We ran DFT (PBEsol) on a neutral Pd-on-Si antisite in Pd4Ni2Ge2Si [Amm2] (36-atom cell, from the pure elements) and found that its ΔEf is 4.20 eV.

We ran DFT-LDA on the Ti3Mo3Ge2Si (10-10) surface [P-62m] (12.0-Å-thick slab) (remark: doubtful: it includes the strain energy of another functional's geometry) and found that its surface formation energy is 2.38 J m⁻².

We ran vdW-DF-C09 on an indium substitutional on silicon in LaAu6Si2 [P4/mmm] (1/8 substitution) and found that its electronic DOS in a window of about ±0.4 eV centered on the Fermi energy is 0.351 states/eV per atom.

When a neutral gallium antisite on the iridium site (site 1 of 3) in La2Ir4CuGa3 [P-4m2] (supercell of 30 atoms) is calculated with r2SCAN+D3(BJ)-ATM, the electronic DOS in a window of about ±0.4 eV centered on the Fermi energy is 0.446 states/eV per atom.

When CsAgF3 [Cmmm] is calculated with BLYP, the electronic DOS in a window of about ±0.4 eV centered on the Fermi energy is 0.303 states/eV per atom.

When a thallium substitutional on silicon (site 1 of 2) in beta-B3Si (1/16 substitution) is calculated with BLYP, the net spin magnetisation per cell is 0.962 Bohr magnetons and the max. atomic spin moment ms is 0.162 Bohr magnetons.

We ran HSE06 hybrid DFT on a two-dimensional crystal of MnTa2F12 [P-1] (2L) and found that its IP is 9.01 eV.

When VPt12Zn3 [P4/mmm] is calculated with DFT (PBEsol), the heat of formation is -0.39 eV/atom.

When a neutral Se vacancy (site 7 of 7) in Hf4Se7Te [P3m1] (36-atom cell) is calculated with r2SCAN+D3(BJ), the electronic DOS in a window of about ±0.4 eV centered on the Fermi energy is 0.305 states/eV per atom.

We ran DFT (PBEsol) on the V5CoPt4 (110) surface [P4/mmm] (3.8-Å-thick slab) and found that its surface formation energy is 2.81 J m⁻².

We ran HSE06 hybrid DFT on YScAg4 [Cmmm] and found that its electronic DOS in a window of about ±0.4 eV centered on the Fermi energy is 0.331 states/eV per atom.

When an antimony substitutional on silicon in LiInSi2O6 [C2/c] (1/8 substitution) is calculated with DFT (PBEsol), the net spin magnetisation per cell is 1 Bohr magnetons and the max. atomic spin moment ms is 0.226 Bohr magnetons.

When a neutral vacancy on the nickel sublattice (site 1 of 3) in V3Ni5 [Pbam] (32-atom simulation cell, Ni-rich chemical potentials) is calculated with DFT (PBEsol), the ΔEf is 2.28 eV.

We ran PET-OMat-S (machine-learned potential) on MnRh2Al3 [P4/mmm] and found that its GH is 86.96 GPa, its VRH Young's modulus is 218.9 GPa, its C11 is 275.5 GPa, its C12 is 115.8 GPa, its C13 is 109.6 GPa and its C33 is 177.0 GPa.

We ran r2SCAN meta-GGA on the (010) surface of SrHN [Pnma] (5.8 Å film) and found that its surface formation energy is 0.93 J m⁻².

We ran vdW-DF-cx on a two-dimensional crystal of KOsOBr4 [C2/m] (thickness 1 layer) and found that its heat of formation is -1.06 eV/atom.

We ran rVV10 on a tin substitutional on hafnium (site 5 of 5) in ordered HfSe1.4Te0.6 [P3m1] (1/15 substitution) and found that its substitutional energy is 2.85 eV.

We ran DFT-LDA on the γ-CsPbI3 (001) surface (8.8-Å-thick slab) (remark: doubtful: it includes the strain energy of another functional's geometry) and found that its surface formation energy is 0.16 J m⁻².

We ran HSE06 hybrid DFT on the (110) surface of Cs2RbGaF6 [Fm-3m] (6.5 Å film) and found that its average nearest-neighbor distance ⟨dNN⟩ is 2.185 angstrom, its distance between the top and bottom atomic planes of the slab is 5.112 angstrom and its shortest nearest-neighbor distance is 1.863 angstrom.

When neutral carbon at an interstitial site in Ru2Co3NiAl6 [Pmmm] (supercell of 24 atoms) is calculated with r2SCAN meta-GGA, the maximum host-atom displacement is 0.389 angstrom.

We ran DFT-LDA on a neutral aluminum antisite on the yttrium site (next to 5 Al, 6 Y and 4 Zn) in Y3Zn2Al3 [Cmcm] (supercell of 48 atoms) and found that its electronic DOS in a window of about ±0.4 eV centered on the Fermi energy is 0.647 states/eV per atom.

When a neutral La-on-Rh antisite in La2Rh3Ge [R-3m] (24-atom cell) is calculated with HSE06 hybrid DFT, the electronic DOS in a window of about ±0.4 eV centered on the Fermi energy is 0.432 states/eV per atom.

When a tin substitutional on indium (site 4 of 4) in ordered Sc0.2In0.8N [Cm] (1/12 substitution) is calculated with r2SCAN meta-GGA, the substitutional energy is 0.47 eV.

We ran DFT (PBEsol) on the Ta2VFe (110) surface [P4/mmm] (8.7-Å-thick slab) and found that its magnetic moment is 0.16 Bohr magnetons per atom.